DFT results

Sc6CP2 (P2_1/c) | r2SCAN | d_NN(Sc–C): 2.24 Å | d_NN(Sc–P): 2.64 Å
yttrium sesquitelluride (Y2Te3) (R-3m) | r2SCAN+rVV10 | d_NN(Y–Te): 2.97 Å
SrMg2Si (P4/nmm) | r2SCAN | d_NN(Mg–Si): 2.77 Å | d_NN(Sr–Si): 3.30 Å
Rb3AgSe2 (R-3c) | r2SCAN+rVV10 | d_NN(Ag–Se): 2.45 Å | d_NN(Rb–Se): 3.44 Å